Computed values

At the MS-B86bl level, a Ga-on-Au substitution (GaAu) in Ba4SrAu (#11) (1 in 4) (remark: doubtful: the moment doesn't fit the electron count, so bands are partly filled on this k-mesh) shows a net spin moment of the cell of 0.500 μB and a largest spin moment on one atom of 0.044 μB.

At the HSE06 level, a P-on-O substitution (PO) (site 1 of 2) in 6H-BaTiO3 (1 in 18) (remark: doubtful) shows a net spin moment of the cell of 0.500 μB and a largest spin moment on one atom of 0.256 μB.

At the r²SCAN+D3(BJ)-ATM level, Se substituting for Br (site 2 of 2) in RbK2SbBr6 (R3) (1 in 18) shows a net spin moment of the cell of 1 μB and a largest spin moment on one atom of 0.179 μB.

According to GGA-PBEsol, a vanadium-on-Ti substitution (site 2 of 2) in TiSiC2 (#160) (1 in 8) (remark: doubtful) has a net spin moment of the cell of 0.245 μB and a largest spin moment on one atom of 0.036 μB.

According to MS0, a Sc-on-Mo substitution (ScMo) (site 2 of 2) in Zn3Mo2O9 (#11) (1 in 4) (remark: doubtful: the moment doesn't fit the electron count, so bands are partly filled on this k-mesh) has a net spin moment of the cell of 1.767 μB and a largest spin moment on one atom of 0.511 μB.

According to GGA-PBEsol, a P-on-Se substitution (PSe) in a sheet of HfPtS3Se (16.7% P) has a net spin moment of the cell of 1 μB and a largest spin moment on one atom of 0.353 μB.

According to GGA-PBEsol, an O-on-F substitution (OF) (site 2 of 6) in a sheet of ZnBi2F12 (8.33% O) has a net spin moment of the cell of 1 μB.

At the GGA-PBEsol level, Ti substituting for Zr in ZrMoO4 (I41/amd) (1 in 4) shows a net spin moment of the cell of 8 μB and a largest spin moment on one atom of 1.345 μB.